Simulation summary

With r2SCAN ΔSCF on r2SCAN+rVV10 geometries, we obtain for a surface Ir atom (bonded to 2 H, O and 9 Ir, and to C of the adsorbate; 0.9 Å below the adsorbate-free surface's top heavy atom) beside reacted Ta(NMe2)5 (split into C10H28N5Ta (on Ir and O) and 2 × H (on Ir)) on p(2×2)-O/Ir(111) (0.25 ML, fcc hollow) (coverage 0.98 × 10¹⁴ cm⁻²) (remark: its lab check passed, but had no case like this; other products may be lower) an Ir 4f7/2 binding energy (referenced to the Fermi level, calibrated to one measured line) of 60.81 eV, an Ir 4f7/2 BE shift from the substrate signal of 0.00 eV, an Ir 4f7/2 core-level shift excluding final-state screening, relative to the same line of the substrate of -0.18 eV and a final-state component of the Ir 4f7/2 CLS (referenced to the substrate line) of 0.18 eV.